First-principles data

Within HSE06, Pb_Al (site 2 of 5) in YAl5N6 in P3m1, No. 156 (1 of 15 replaced) (remark: doubtful) is found to have a calculated widest gap near the Fermi level of 1.041 eV.

Within MACE-MPA-0 (machine-learned potential), Pt3PdBi8 in R-3, No. 148 is found to have a formation energy of -0.26 eV/atom.

SnGe3Se2Te2 in Cm, No. 8 was studied in HSE06@PBE, where its calculated smallest direct gap equals 0.577 eV.

The (11-20) surface plane of MgZn2Te3 in P3m1, No. 156 (film 8.9 angstroms in thickness) was studied in PBEsol (remark: doubtful: it includes the strain energy of another functional's geometry), where its surface energy equals 0.32 J/m2.

Within PBEsol, neutral V_N (next to 1 Hf, 2 Ti and 3 Zr) in HfZr2TiN4 in P2/m, No. 10 (32-atom simulation cell, with respect to the elemental phases) is found to have a formation energy of 3.04 eV.

Within MACE-MPA-0 (machine-learned potential), Fe_Zn in Zn4SeS3 in P-43m, No. 215 (1 of 16 replaced) is found to have a substitution energy of 1.47 eV.

A nanosheet of InGaSeTe in R3m, No. 160 (1 ML) was studied in PBE+D3(BJ) (remark: doubtful), where its ionization potential equals 5.87 eV.

Within r2SCAN+rVV10, the (11-20) surface plane of In2GaAl2As5 in R3m, No. 160 (film 8.3 angstroms in thickness) is found to have an ionization potential of 5.39 eV.